Ge₃Si₆C [Cm, no. 8], under uniaxial strain of -1.5% in the [001] direction by MACE-MPA-0 (machine-learned potential) -> E_strain 1.929 meV atom⁻¹, longitudinal stress in uniaxial tension (+) or compression (−) -2.192 GPa
MgZn₂Se₂Te [P3m1, no. 156] by hybrid DFT (HSE06) -> enthalpy of formation -0.88 eV per atom
rhombohedral barium bismuth oxide, sheared by +2.25% between the [11̄00] and [0001] axes by PET-OMAD-S (machine-learned potential) (remark: doubtful: the cells may differ in a second way, such as a distortion that only some of them made, so their differences needn't come from the stated change) -> E_strain 0.198 meV atom⁻¹, shearing stress (τ) 0.908 GPa
HfSnTe₄ [P3m1, no. 156] by rVV10 -> elastic stiffness coefficient c33 30.15 GPa, elastic stiffness coefficient c44 4.62 GPa, Voigt-Reuss-Hill Poisson ratio ν_VRH 0.347
HgGaCl₄ [P1̄, no. 2] by vdW-DF3-opt1 -> enthalpy of formation -1.08 eV per atom
In₄GaP₄As [I4̄m2, no. 119] by GFN1-xTB (tight binding) -> average volume per atom 25.8 Å3/atom
ordered NbAs₀.₂₅P₀.₇₅ [C2, no. 5] by DFT (r2SCAN) -> D(E) averaged from about 0.2 eV below to about 0.2 eV above E_F 0.107 states/eV per atom
Ag₂CuAl₃ [P3̄m1, no. 164] by rSCAN -> theoretical band gap 0.00 eV